First-principles data

[r2SCAN+rVV10] La2GaTe in No. 123: density of states within about 0.2 eV of the Fermi level = 0.802 states/eV per atom, mean Fermi velocity = 3.481 10⁵ m/s
[r2SCAN] Hf3TaO in No. 221 (remark: without LO-TO splitting): highest zone-center phonon frequency = 480 cm-1
[r2SCAN] ZnHfN2 in No. 156, +1.5% uniaxial strain along [0001]: energy relative to the unstrained cell = 2.968 meV/atom, uniaxial stress, positive in tension = 5.314 GPa
[MACE-MPA-0 (machine-learned potential)] TlCdInI2Br4 in C2: volume = 39 Å³/atom